DFT results

At the r²SCAN level, an N dangling-bond defect (two Si back bonds) near the nitrogen-incorporated SiO2/Si(110) interface (0.3 Å into the amorphous SiO2 from interface 2, total charge +1, reaction: N-H + H in a bond of the channel → bare N + H2) (remark: one path at one site in one model; a route with other bond changes is lower; not checked against measurements) shows a forward barrier height of 2.20 eV and a back-reaction barrier, E_b,rev of 1.80 eV.
At the HSE level, a regular O atom near the interface of amorphous Al2O3 on amorphous InGa3Zn2O8 (3.0 Å into the amorphous Al2O3 from interface 1, total charge +1, reaction: O-H → H on another O, sought towards the channel's middle) (remark: one path at one site in one model; not checked against measurements) shows a forward barrier height of 0.66 eV, a back-reaction barrier, E_b,rev of 0.33 eV and an energy change of the reaction (products minus reactants) of 0.33 eV.
At the RPBE level, a regular Si-O bond near the interface of nitrided SiO2 on 4H-SiC(11-20) (0.7 Å into the amorphous SiO2 from interface 1, total charge 0, reaction: Si-O + H2 → Si-H + H-O) (remark: one path at one site in one model; not checked against measurements) shows a forward barrier height of 2.29 eV, a back-reaction barrier, E_b,rev of 0.48 eV and an energy change of the reaction (products minus reactants) of 1.81 eV.
At the RPBE level, missing O atom near the interface of a Si4O5N2 film on Si(001) (0.3 Å into the amorphous Si4O5N2 from interface 1, total charge 0, reaction: Si-Si + NH3 → Si-NH2 + H-Si) (remark: one path at one site in one model; an end point may not be fully relaxed; more than one step, with one saddle converged; not checked against measurements) shows a forward barrier height of 2.06 eV and a back-reaction barrier, E_b,rev of 2.40 eV.
At the r²SCAN level, a Si dangling bond (backed by three Si) near the interface of HfSiO4 on Si(001) (0.6 Å into the Si from interface 1, the upper (001) face of Si against HfSiO4, total charge 0, reaction: Si• + H2O → Si-OH + H) (remark: one path at one site in one model; the released atom ends up bonded, not free; an end point may not be fully relaxed; more than one step, with one saddle converged; the path dips below its start; the reactants have a lower arrangement; not checked against measurements) shows a forward barrier height of 0.69 eV.
At the r²SCAN level, a Si dangling bond (backed by two Si and one Ge, a model of the Pb1 centre) near the interface of SiO2 on Si0.75Ge0.25(001) pseudomorphic to Si (1.0 Å into the Si0.75Ge0.25 from interface 1, total charge 0, reaction: Si• + H2O → Si-OH + H) (remark: one path at one site in one model; the released atom ends up bonded, not free; an end point may not be fully relaxed; not checked against measurements) shows a forward barrier height of 1.91 eV, a back-reaction barrier, E_b,rev of 1.88 eV and an energy change of the reaction (products minus reactants) of 0.03 eV.
According to r2SCAN+rVV10, an O vacancy near the interface of HfO2/SiO2 on Si0.75Ge0.25(001) strained to Si (2.6 Å into the amorphous SiO2 from interface 1, the upper (001) face of Si0.75Ge0.25 against SiO2, total charge 0, reaction: among the atoms of Si-Si + H2, a step that breaks H-H and forms Hf-O, Si-H and Si-H) (remark: one path at one site in one model; a more direct path may be much lower; the reactants have a lower arrangement; not checked against measurements) has a forward barrier height of 1.49 eV.